Simulation summary

formula, space group, theory, remark, net moment [μB/atom]
Sc4ZrO, C2/c, r2SCAN, the magnetic order is undecided, 0.00
Ga3O3(PO4), R3m, r2SCAN, -, 0.00
MgBe2Te3, Cc, r2SCAN, -, 0.00
MgNbRu2, P4/mmm, r2SCAN, -, 0.00
Ti4N, Cmmm, r2SCAN, -, 0.00
Cs2Au3Bi4, Fmmm, r2SCAN, -, 0.00
Rh7Ir5, Cmmm, r2SCAN, -, 0.00
Ca2Cu3Ga6, P-62m, r2SCAN, -, 0.00
monoclinic Ga2O3, -, r2SCAN, -, 0.00
Mg3Se2S, P-3m1, r2SCAN, -, 0.00
InB3O6, Ibam, r2SCAN, -, 0.00
Ca3SbI3, I4132, r2SCAN+rVV10, -, 0.00